Calculated properties

## HfO$_2$(-111) (monoclinic, hydroxylated, terminal OH 2.3/nm², bridging OH 2.3/nm²), band of the antisymmetric Mo-O stretch of O bonded to Hf and Mo (one mode per cell) at the reacting site after the step O-MoO2Cl* + H2O → O-MoO2(OH)* + HCl (earlier: MoO2Cl2 binds at O-H and loses Cl as HCl), cell covering 1.3 square nanometres
rev-vdW-DF2 results
remark: not checked against measurements; the product may have lower forms
infrared intensity (per cell, field normal to the surface): 3.4 km/mol

## gaseous TiCpF2, name: (cyclopentadienyl)difluorotitanium
binary-encounter-Bethe (BEB) theory on G0W0 levels//ωB97X-D3(BJ) results
remark: not checked against measurements
total electron-impact ionization cross section at 10 eV: 0.159 Å²
total electron-impact ionization cross section at 12 eV: 0.785 Å²
total electron-impact ionization cross section at 15 eV: 1.98 Å²
total electron-impact ionization cross section at 20 eV: 5.33 Å²
total electron-impact ionization cross section at 30 eV: 10.5 Å²
total electron-impact ionization cross section at 50 eV: 15.3 Å²

## hydroxyl-covered anatase TiO$_2$(001) with a terminal OH density of 4.7 × 10¹⁴ cm⁻², O atom (in C2H7O3Ti; bonded to H and Ti; accepting an H bond from O, donating an H bond to O) of the adsorbed product of the step O-Ti(OMe)3* + H2O → O-Ti(OH)(OMe)2* + MeOH (earlier: Ti(OMe)4 monomer binds at O-H and loses OMe as MeOH), areal coverage of 0.78 per square nanometer
HSE06 ΔSCF on r2SCAN+rVV10 geometries results
remark: not checked against measurements; the real surface's full reconstruction is left out; the product may have lower forms
core-level O 1s binding-energy shift (relative to O bonded to 2 H in gaseous H2O): -3.14 eV

## Pt (Fm-3m), interstitial H at the coherent twin boundary on (111)
RPBE on r2SCAN geometries results
remark: not checked against measurements
segregation energy (on the lowest site in the fault, negative if bound): -0.058 eV

## α-Ga$_2$O$_3$ (R-3c) doped with Sn on 1.56% of the Ga sites (6.5×10²⁰ cm⁻³), periodically repeated neutral dopants, lattice constants fixed at the undoped r2SCAN values, no SOC
TASK on r2SCAN geometries results
remark: the same calculation in HSE06 missed its lab check
calculated change in the band gap (undoped host with as many electrons in jellium): -0.018 eV
optical effective mass (undoped host with as many electrons in jellium): 0.387 m_e
unscreened plasma energy (undoped host with as many electrons in jellium): 1.52 eV

## alpha-Al2O3 (R-3c), interstitial O next to interstitial O, charge +2, C1 symmetry, local vibrational mode: the highest of 2, mainly a stretch of O-O
PBEsol at r2SCAN's lattice results
remark: its lab check passed, but had no case like this
harmonic wavenumber: 1090 cm-1

## amorphous Ga-Zn oxide (Ga:Zn = 2:1), O atom (bonded to 2 Ga and 1 Zn; 3.14 Å from the defect) at an O vacancy with one H 2.0 Å away (charge -1; as H on metal; the missing O was bonded to 2 Ga and 2 Zn; the metals nearest to the vacant site are Ga at 1.5 Å, Zn at 1.6 Å, Ga at 2.0 Å, Zn at 2.7 Å and Zn at 2.8 Å)
DFT-r2SCAN results
remark: such values missed their lab check; a learned potential made the glass; metals trap two of the electrons
quadrupole coupling C_Q of ¹⁷O: 3.53 MHz
field-gradient asymmetry η: 0.74

## isolated Cr adatom on Cu(110)
transition-state theory on RPBE with r2SCAN+rVV10's prefactor results
remark: the same calculation in r2SCAN+rVV10 missed its lab check on barriers
rate per path of hopping in the second easiest direction (25 °C): 4.4e-05 s⁻¹
rate per path of hopping in the second easiest direction (100 °C): 0.11 s⁻¹
rate per path of hopping in the second easiest direction (250 °C): 890 s⁻¹
rate per path of hopping in the second easiest direction (400 °C): 130000 s⁻¹

## ordered Ga$_{0.25}$Al$_{0.75}$P (P-43m), substitutional Mn on the Ga site, alloy with ordered site occupancies
DD-RSH-CAM results
distance from the Mn atom to its nearest neighbour, P (charge +1): 2.45 Å
displacement of the Mn atom from the lattice site (charge +1): 0.02 Å
distance from the Mn atom to its nearest neighbour, P (charge 0): 2.46 Å
displacement of the Mn atom from the lattice site (charge 0): 0.00 Å
distance from the Mn atom to its nearest neighbour, P (charge -1): 2.48 Å
displacement of the Mn atom from the lattice site (charge -1): 0.00 Å

## Si$_3$N$_4$/GaN (polar faces), N atom (bonded to 3 Si at 1.79 to 1.82 Å; 2.4 Å from the defect's centre; 5.0 Å into the amorphous Si3N4 from the interface at the Ga face (0001) of GaN) at an N vacancy (charge -1; 3.7 Å into the amorphous Si3N4 from the interface at the Ga face (0001) of GaN) in a stack
r2SCAN ΔSCF on HSE06 geometries results
remark: atoms' shifts narrowly missed their lab check; one small model of the interface; includes a wider rearrangement of the stack; atoms move off their sites; a lower structure may be missing
core-level N 1s binding-energy shift (relative to the same atom without the defect): -0.33 eV

## isolated Cu adatom at the A-type step (square microfacet) of Ag(111)
r2SCAN+rVV10 results
remark: this method missed its lab check on metal adatoms
adsorption energy at the step's foot, from the free atom (negative if bound): -3.392 eV

## hydroxylated m-ZrO$_2$(-111), OH_br density = 4.5 nm⁻² (br = bridging), reaction O-Zr(C5H5)(NMe2)2* + O3 → O-Zr(C5H5)(NMe2)(NMeCH2-OOOH)* (oxidant's insertion; following O-H* + ZrCp(NMe2)3 → O-Zr(C5H5)(NMe2)2* + HNMe2; the grafted Zr is bonded to two O of the surface), cell cross-section 1.33 nm² parallel to the surface
rev-vdW-DF2//r2SCAN+rVV10 results
remark: not checked against measurements; a barrierless path may exist; a lower path may exist; a spin crossing wasn't calculated; an electron probably moves on adsorption; one determinant describes ozone poorly; other bonds change too; the surface has already gained unpaired spins
activation barrier (from the adsorbed state): 0.80 eV

## one Si atom on free-standing monovacancy (V_C) graphene
HSE06-D3(BJ) on r2SCAN+rVV10 geometries results
remark: r2SCAN+rVV10 missed the one such barrier measured; partly strain, at r2SCAN+rVV10's lattice constant
energy relative to an adatom on the pristine sheet (at the transition state for passing through): -7.85 eV

## ordered In$_{0.5}$Al$_{0.5}$P (P-4m2), substitutional Ta on the In site
DD-RSH-CAM results
distance from the Ta atom to its nearest neighbour, P (charge -1): 2.45 Å
displacement of the Ta atom from the lattice site (charge -1): 0.02 Å

## an extra Fe atom in amorphous Al2O3, charge +2, mean over cells' lowest sites
DFT-r2SCAN results
remark: this method missed its lab check; a learned potential made the glass
distance from Fe to its nearest atom: 1.91 Å

## TMSDMA on bare ZrN(100), molecular adsorption, coverage 0.73 nm⁻²
r2SCAN+rVV10 results
deformation energy of the surface: 0.06 eV
deformation energy of the adsorbate: 0.30 eV
interaction energy of the deformed adsorbate and surface: -1.74 eV
nonlocal dispersion term of the adsorption energy: -0.67 eV

## SiH$_3$Cl(ads) on NiSi$_2$(111) (Si-term., 1.7 PF$_3$/nm² preadsorbed), 1.15 nm² of surface per periodic cell
r2SCAN+rVV10//rev-vdW-DF2 results
remark: the same calculation in rev-vdW-DF2 missed its lab check on clean surfaces
adsorption energy (negative if bound): -0.30 eV
change in adsorption energy from the clean surface (positive if weaker): 0.00 eV

## amorphous In-Ga-Zn oxide (In:Ga:Zn = 2:1:3), O atom (neighbours Zn at 2.08 Å (which has 4 O), In at 2.11 Å (4 O), In at 2.11 Å (5 O), In at 2.35 Å (6 O); 1.98 Å from the defect) at an O vacancy (charge +2; the missing O was bonded to 2 In and 2 Zn; nearest metals Zn at 2.1 Å, In at 2.3 Å, In at 2.3 Å, Zn at 2.4 Å and Zn at 3.5 Å)
LAK with a full core hole on r2SCAN geometries results
remark: such values missed their lab check; a learned potential made the glass
shift of the onset of the O K-edge absorption (relative to the same atom without the defect): -0.38 eV
shift of the centroid of the O K-edge absorption (relative to the same atom without the defect): -0.04 eV

## wurtzite GaN (P63mc), Mn on Ga's site next to Sn on Ga's site, in its lowest form at each charge
DD-r2SCAN results
remark: the pair may not be bound; not checked against measurements
transition level above valence band (+2/+1): 0.64 eV
pressure coefficient of the transition level's height above the valence band (+2/+1): 5 meV/GPa
pressure coefficient of the transition level's depth below the conduction band (+2/+1): 32 meV/GPa

## a-In–Ga–Zn–O with cation ratio In:Ga:Zn = 1:4:1, O atom (bonded to 1 In and 2 Ga; 2.76 Å from the defect) at an O vacancy holding one H (charge +1; as H on metal; the missing O was bonded to 1 In, 2 Ga and 1 Zn; nearest metals Ga at 1.8 Å, In at 2.3 Å, Ga at 2.8 Å, Zn at 2.9 Å and Zn at 3.2 Å)
DFT-r2SCAN results
remark: such values missed their lab check; a learned potential made the glass
quadrupole coupling C_Q of ¹⁷O: -3.41 MHz
field-gradient asymmetry η: 0.86

## amorphous In$_2$O$_3$ (a-In$_2$O$_3$), O atom (bonded to 4 In; 3.47 Å from the defect) at two interstitial H from a split H2 (charge 0; as one H on metal and a hydroxyl; the metals nearest to either H are In at 1.7 Å, In at 2.7 Å, In at 2.8 Å, In at 2.9 Å and In at 3.2 Å)
DFT-r2SCAN results
remark: not checked against measurements; a learned potential made the glass; includes a lasting rearrangement of the glass; with the core hole its sign may differ
initial-state O 1s binding-energy shift (relative to its element's mean in the defect-free film): 0.42 eV
initial-state O 1s binding-energy shift (relative to the same atom without the defect): 0.09 eV

## regular Si-Si bond with added 2 F near the interface of SiO$_2$ on Si$_{0.75}$Ge$_{0.25}$(001) strained to Si, 1.6 angstroms inside the Si$_{0.75}$Ge$_{0.25}$ from interface 1
HISS results
remark: one site in one model; its depth differs with its charge; not checked against measurements
passivation reaction energy (negative if exothermic) exchanging atoms with F2 molecules (Fermi level at mid-gap of Si0.75Ge0.25): -8.18 eV
passivation reaction energy (negative if exothermic) from 2 HF, releasing H2 (Fermi level at mid-gap of Si0.75Ge0.25): -2.09 eV

## bare wurtzite ZnO(10-10), ordered monolayer of the thiol C6HF5S (R-SH → RS* + H*, R = pentafluorophenyl, H* on a surface anion), 2.98 molecules per nm², 1 per cell
r2SCAN+rVV10 on rev-vdW-DF2 geometries results
remark: not checked against measurements
reaction energy per molecule (from the uncoated surface and the gas, negative if favourable): -2.53 eV

## bare Ir(111) slab, C atom (in CO; bonded to O, and to 3 Ir of the surface) of the adsorbed product of the step CCTBA → CO* + C11H10Co2O5* (CCTBA dissociates at its Co-C bond), areal coverage of 0.98 per square nanometer
r2SCAN ΔSCF on r2SCAN+rVV10 geometries results
remark: its lab check passed, but had no case like this; the product may have lower forms
core-level C 1s binding energy (from the Fermi level, calibrated to one measured line): 285.45 eV

## iodine transfer from cyclo[CH(SiI)CHCHCHCH]* to the Sc/Si-terminated ScSi(010) surface (forming cyclo[CH(Si)CHCHCHCH]* + I*, axes c < a < b)
rev-vdW-DF2 results
I-Si distance in the transition state (breaking bond): 3.58 Å
magnitude of the transition state's imaginary frequency (rigid slab): 16 cm-1
net Bader charge on the adsorbate in the transition state: -1.32 e
zero-point correction to the forward barrier: 0.00 eV

## short-circuited Mo(110)/Pca2_1-ZrO$_2$(001)/Mo(110) heterostructure, 8 cation planes thick, bcc Mo strained to fit the film, abrupt single-domain model, polarization counted from cubic fluorite, with 1/2 N added for each outermost cation at its top interface, polarized toward the top interface
PBEsol on r2SCAN+rVV10 geometries results
remark: not checked against measurements
shift of the top interface's electron barrier from the stoichiometric interface's: -0.47 eV

## short-circuited TaN(111)/Hf$_{0.5}$Zr$_{0.5}$O$_2$(001)/TaN(111) capacitor with a polar Pca2_1 film and Ta-terminated electrodes, 8 cation planes thick, ordered alloy, rock-salt TaN strained to fit the film, abrupt single-domain model, polarization counted from cubic fluorite, with 1/2 O removed for each outermost cation at its top interface, at the bottom electrode
PBEsol on r2SCAN+rVV10 geometries results
remark: the same calculation in r2SCAN+rVV10 missed its lab check; an electrode reconstructed; includes any change in the interface's bonding
change in the electron barrier on polarization switching (pointing away from the electrode minus toward it): -0.78 eV

## O at the Ta Σ3 (112) symmetric tilt GB with [1-10] tilt axis (bcc), optimal segregation site, A = 0.80 nm² per solute atom
DFT-r2SCAN results
shortest O-Ta distance from the solute: 2.07 Å
Bader charge of the O solute: -1.43 e
Voronoi volume of the O solute: 10.4 Å³

## cubic ZnTe, substitutional Si on the Te site
DFT-HSE06 results
remark: a charge may not be stable
highest stable charge: 1 e

## zircon-type HfSiO$_4$, substitutional Co on the Hf site, charge -3, spin 1, about C2v symmetry, nucleus: O with 1 Si at 1.60 Å, 1 Hf at 2.00 Å and 1 Co at 2.25 Å, 2.25 Å from the atom with the most spin, mean of 2 alike
DD-PBE0 on HSE06 geometries results
isotropic ¹⁷O hyperfine coupling a: -10.1 MHz
axial ¹⁷O hyperfine coupling b (A∥ = a + 2b): -2.09 MHz
quadrupole coupling eQVzz/h of ¹⁷O: -3.62 MHz
net spin on the atom (in its Voronoi cell): 0.011 electrons

## silicon (100)-(2×1) surface, dimer dangling bonds each saturated by one H, reaction Si-H* + Fe(iPr-amd)2 → Si-Fe(iPr-amd)* + HiPr-amd (ligand exchange on a hydrogen-ended surface; iPr-amd = N,N'-diisopropylacetamidinato), cell cross-section 1.18 nm² parallel to the surface
HSE06-D3(BJ)//r2SCAN+rVV10 results
remark: not checked against measurements
adsorption energy before reaction (negative if bound): -1.11 eV
reaction energy (from the separated reactants to the separated products): 0.29 eV
reaction energy (from the separated reactants to the separated products, at the best site found): 0.06 eV
reaction energy (from the separated reactants to the adsorbed products, before desorption): -1.30 eV
desorption energy of the gaseous product: 1.59 eV

## the reaction AlH(CH3)2* → AlH(CH3)* + CH3* on Al/Ni-terminated NiAl(110) precovered with 3.0 Me-amd per nm², 1.64 nm² cell, Me-amd: N,N'-dimethylacetamidinate
r2SCAN+rVV10//rev-vdW-DF2 results
remark: the same calculation in rev-vdW-DF2 missed its lab check on clean surfaces' barriers; the barrier may be too high, as the path starts above the reactants' lowest state; the layer rearranges into a higher form than its reference, and a lower one may exist; the clean surface's cell may differ in width
energy of the transition state less that on the clean surface, both relative to the gas: 0.97 eV